Q: What does HSE06 + one-dimensional multiphonon theory give for silicon-site silver in β-trisilicon tetranitride (net spin 2 μB at charge -1 and 1 μB at charge -2) (remark: from an extrapolated curve; other routes probably dominate; such values missed their lab check badly, and real capture can be far faster)?
A: The direct non-radiative multiphonon capture cross-section for holes at 300 K, defect initially in charge state -2 is 1.8e-17 cm², the direct non-radiative multiphonon capture cross-section for holes at 150 K, defect initially in charge state -2 is 1.9e-17 cm², the direct non-radiative multiphonon capture cross-section for holes at 450 K, defect initially in charge state -2 is 2.9e-17 cm², the nonradiative hole capture coefficient at 300 K, direct multiphonon emission, for a centre initially in charge state -2 is 2.1e-10 cm³/s and the apparent activation energy E_σ for hole capture at charge -2, from the cross-section near 300 K is 0.01 eV.

Task: estimate the CCSD(T)//ωB97X-D3(BJ) result for the gas-phase dissociative ionization e⁻ + BMe(NMe3) → B(NMe3)⁺ + CH3 + 2 e⁻ (remark: not checked against measurements).
Answer: thermodynamic threshold (T = 0 K) 8.64 eV

Q: What does transition-state theory on rev-vdW-DF2//r2SCAN+rVV10 give for the reaction HfCl4 → HfCl3* + Cl* at a full inhibitor layer of iodoethane (bound by EtI → C2H4* + I* + ½ H2; 2.5 per nm²) on clean (0001) surface of ruthenium (1.57 nm² cell, gas at 10 Pa) (remark: not checked against measurements; an unconfirmed saddle; the inhibitors move aside, over an unknown barrier; the product can fall back, so it assumes a further step that takes 1 s; with estimated vibrations)?
A: The base-10 logarithm of the per-site net rate in s⁻¹ at 150 °C, assuming no competing reactions is -9.1, the base-10 logarithm of the per-site net rate in s⁻¹ at 250 °C, assuming no competing reactions is -9.8 and the base-10 logarithm of the per-site net rate in s⁻¹ at 350 °C, assuming no competing reactions is -10.4.

Task: estimate the ωB97M-V//PBE0-D3(BJ) result for the gas-phase reaction SiMe3(NEt2) + H2O → SiMe3(OH) + HNEt2 (remark: not checked against measurements).
Answer: ΔH_rxn at 298 K -48.2 kJ mol⁻¹, reaction Gibbs free energy at 298 K and 1 bar -57 kJ mol⁻¹, reaction Gibbs free energy at 500 K and 1 bar -65 kJ mol⁻¹ and reaction Gibbs free energy at 700 K and 1 bar -73 kJ mol⁻¹

Task: estimate the HSE06 result for a vacancy of O in theta-Al2O3 (space group C2/m) (charge +1, spin 1/2, on the O site with 3 Al at a mean 1.83 Å, about Cs symmetry, nucleus: O with 3 Al at 1.76 to 1.84 Å, 3.42 Å from the atom with the most spin, mean of 2 alike) (remark: this charge is never the stable one).
Answer: ¹⁷O isotropic hyperfine coupling constant -15.8 MHz, b(¹⁷O) in A∥ = a + 2b -2.76 MHz, ¹⁷O quadrupole coupling constant 4.26 MHz, nuclear quadrupole coupling asymmetry η 0.34, atomic spin population (Voronoi partitioning) 0.025 electrons and s-orbital spin population in the atom's PAW sphere 0.002 electrons

Q: What does scalar-relativistic Hartree-Fock give for an isolated pair of neutral Al and Tl atoms (lowest electronic state found, head-on collision, by centre-of-mass energy) (remark: not checked against measurements; lacks spin-orbit coupling, which matters here)?
A: The minimum interatomic separation R_min in a collision at 1 eV is 2.146 angstrom, the minimum interatomic separation R_min in a collision at 3 eV is 1.939 angstrom, the minimum interatomic separation R_min in a collision at 10 eV is 1.651 angstrom, the minimum interatomic separation R_min in a collision at 30 eV is 1.363 angstrom and the minimum interatomic separation R_min in a collision at 100 eV is 1.068 angstrom.

Task: estimate the r2SCAN result for a Ga atom (bonded to 4 O at 1.80 to 1.92 Å) in gallium zinc oxide (amorphous, 1 Ga per 1 Zn) (defect-free, quenched sample 2) (remark: such values missed their lab check; a learned potential made the glass).
Answer: C_Q(⁷¹Ga) -12.5 MHz and asymmetry parameter of the nuclear quadrupole interaction 0.88

Q: What does r2SCAN give for an O atom (bonded to 1 In and 3 Zn; 3.00 Å from the defect) at an O vacancy holding one H (charge -1; as H on metal; the missing O was bonded to 1 In, 1 Ga and 1 Zn; nearest metals Ga at 1.8 Å, Zn at 2.1 Å, In at 2.7 Å, In at 3.0 Å and Zn at 3.0 Å) in non-crystalline In–Ga–Zn oxide with [In]:[Ga]:[Zn] = 5:1:6 (remark: such values missed their lab check; a learned potential made the glass; it may ionize in a larger cell; metals trap two of the electrons, and in HSE06 such forms are almost never as stable as charge +1; includes a lasting rearrangement of the glass)?
A: The electric quadrupole coupling constant C_Q of the O-17 nucleus is 1.53 MHz and the asymmetry parameter of the nuclear quadrupole interaction is 0.40.

Task: estimate the r2SCAN result for wurtzite-structure AlN containing 4.17 at.% strontium and 4.17 at.% germanium relative to total cations (stress-free, one quasi-random Al44Sr2Ge2N48 cell, single domain) (remark: not checked against measurements).
Answer: elastic constant C11 368 GPa, elastic constant C12 132 GPa, elastic constant C13 105 GPa, elastic constant C33 357 GPa and elastic constant C44 110 GPa

Q: What does PBEsol give for polar orthorhombic (Pca21) Hf0.5Zr0.5O2 with Y on 6.25% of the cation sites and compensating vacancies on 1.56% of the O sites ((111) film at +3% biaxial strain, one quasi-random Hf15Zr15Y2O63 cell, uniform polarization reversal with oxygen crossing the cation planes, through Pbcm) (remark: not checked against measurements)?
A: The switching barrier E_b is 169.1 meV per formula unit, the energy offset of the reversed-polarization state from the starting state, without dopant migration is -5.9 meV per formula unit and the switched charge density along c divided by two (P_s) is 74.0 μC/cm2.

Task: estimate the collision-limit rate theory on PBE0-D3(BJ)//ωB97X-D3(BJ) result for the gas-phase protolysis Ni(tmeda)Cl2 + N2H4 → Ni(NH2NH)(tmeda)Cl + HCl (tmeda: tetramethylethylenediamine) (remark: the same calculation in ωB97M-V missed its lab check on rates; no saddle was found, and the real rate may be far lower; a ground state's spin is unsure).
Answer: log10 of an upper limit on the rate constant (cm³ molecule⁻¹ s⁻¹) at 100 °C in the high-pressure limit -30.3, log10 of an upper limit on the rate constant (cm³ molecule⁻¹ s⁻¹) at 200 °C in the high-pressure limit -26.0, log10 of an upper limit on the rate constant (cm³ molecule⁻¹ s⁻¹) at 300 °C in the high-pressure limit -23.2 and log10 of an upper limit on the rate constant (cm³ molecule⁻¹ s⁻¹) at 400 °C in the high-pressure limit -21.2

Q: What does scalar-relativistic Hartree-Fock give for an isolated pair of neutral Li and Ag atoms (lowest electronic state found, spin-unrestricted) (remark: unlike r2SCAN's)?
A: The N_α − N_β at R = 0.25 Å is 2, the N_α − N_β at R = 0.7 Å is 2, the N_α − N_β at R = 0.8 Å is 2 and the N_α − N_β at R = 0.9 Å is 2.